vdW-DF3-opt1 gives the tetragonal Ta5W(110) surface in P4/mmm (slab thickness = 9.2 Å) (remark: doubtful: it includes the strain energy of another functional's geometry) a surface energy per unit area of 2.73 J/m².

DFT-PBEsol gives the orthorhombic ZrPdGe(001) surface in Pnma (slab thickness = 3.8 Å) a vacuum work function of 3.61 eV.